According to DFT (r2SCAN), monoclinic Sn2HgO2Cl2 in C2/m, monoclinic has a mass density of 5.711 g/cm3, an average nearest-neighbor distance of 2.358 Å, an a of 11.95 Å, a b-axis lattice constant of 3.793 Å, a unit-cell parameter c of 8.491 Å and a cell angle beta (conventional cell) of 125.2 deg.
According to DFT (PBEsol), ScInAl2N4 in P2/m (+2% biaxial strain in the (001) plane) has a volume per atom of 10.4 Å^3/atom.
According to DFT (PBEsol), trigonal MgBe5S2Te4 in P3m1, trigonal has a volume per atom of 20.9 Å^3/atom.
At the MACE-MPA-0 (machine-learned potential) level, tetragonal BaLaMg2 in P4/mmm, tetragonal shows a C44 of 21.95 GPa, a Poisson's ratio ν_H in the Hill approximation of 0.261, a speed of sound (longitudinal, polycrystalline) of 3.404 km/s, a polycrystalline transverse sound velocity of 1.935 km/s and a Θ_D (elastic) of 195.6 K.
At the HSE06+D3(BJ) level, As2OSe2 in C2/m shows a volume per atom of 20.3 Å^3/atom.
According to DFT (PBEsol), rhombohedral SrUO4 in R-3m, rhombohedral has a volume per atom of 13.5 Å^3/atom.
At the PET-MAD-S 1.6 (machine-learned potential) level, tetragonal ordered Sr0.75Ca0.25Br2 in I4/mmm, tetragonal (uniaxial [001] strain of -1.5%) (remark: without LO-TO splitting) shows a top zone-centre optical mode of 164 cm-1.
At the DSH level, trigonal ordered In0.5Ga0.5P in P3m1, trigonal (uniaxial [1-100] strain of -2.25%) shows a theoretical VBM–CBM gap of 1.50 eV. Experiment gives In0.5Ga0.5P (phase not stated) a band gap of 1.83 eV (p-type).
At the DFT (PBEsol) level, rhombohedral Hf2Ti3Pt in R-3m, rhombohedral (remark: without LO-TO splitting) shows a top zone-centre optical mode of 365 cm-1.
At the hybrid DFT (HSE06) level, monoclinic FrAgCu2Se2 in C2/m, monoclinic shows a theoretical VBM–CBM gap of 2.70 eV.
At the SOGGA11 level, orthorhombic ordered Sn0.4Si0.6 in Imm2, orthorhombic shows an enthalpy of formation of 0.14 eV per atom.
At the DFT (PBEsol) level, tetragonal SrMgAl3 in I-4m2, tetragonal shows an enthalpy of formation of -0.19 eV per atom.
At the PET-MAD-S 1.6 (machine-learned potential) level, tetragonal ordered HgS0.25Se0.75 in P-4m2, tetragonal shows a B_0 of 48 GPa.
According to r²SCAN+D3(BJ), monoclinic TeSe2 in C2/m, monoclinic has a volume per atom of 27.6 Å^3/atom.
At the DFT (r2SCAN) level, La2BiO2 in I4/mmm (+0.8% biaxial strain in the (001) plane) shows a density of electronic states g(E) within roughly 0.2 eV on either side of the Fermi level of 0.157 states/eV per atom, a strain energy of 1.337 meV/atom and a ⟨σ_∥⟩ (tension positive) of 1.091 GPa.
At the SevenNet-0 (machine-learned potential) level, Ba4SbBiO in I4mm shows an enthalpy of formation of -1.54 eV per atom.
At the r²SCAN+SOC level, Zr4CN3 in Cmmm shows a density of electronic states g(E) within roughly 0.2 eV on either side of the Fermi level of 0.290 states/eV per atom.
According to SOGGA, orthorhombic Ca2Si3 in Immm, orthorhombic has a density of electronic states g(E) within roughly 0.2 eV on either side of the Fermi level of 0.473 states/eV per atom.
According to DFT (r2SCAN), tetragonal HfTaNb in I4mm, tetragonal has a density of electronic states g(E) within roughly 0.2 eV on either side of the Fermi level of 1.290 states/eV per atom, a Fermi velocity averaged over the Fermi surface of 3.870 10⁵ m/s, a Drude ħω_p (rms average over x, y and z) of 5.696 eV, a bare in-plane plasma frequency ω_p,ab of 6.187 eV, a Drude ħω_p (c-axis component) of 4.556 eV and a mean ρ_0 × λ over crystal directions of 6.908 10⁻¹⁶ Ω m².
At the DFT (PBEsol) level, hexagonal W2Ru3Pt3 in P-6m2, hexagonal shows an electrical resistivity at 300 K of 22.5 μΩ-cm.
According to optB88-vdW, ZnIn2 in Cmmm has a density of electronic states g(E) within roughly 0.2 eV on either side of the Fermi level of 0.435 states/eV per atom.
At the hybrid DFT (HSE06) level, orthorhombic BaMgSe2 in Cmcm, orthorhombic (fixed BaMgS2 cell) shows a theoretical minimum vertical band gap of 2.682 eV.
According to N12-SX, orthorhombic ordered In0.5Ga0.5S0.5Te0.5 in Pmn21, orthorhombic has a theoretical VBM–CBM gap of 1.83 eV.
According to LAK, monoclinic Mg4BiAsN6 in Cm, monoclinic (remark: doubtful: it includes the strain energy of another functional's geometry) has an enthalpy of formation of -0.42 eV per atom.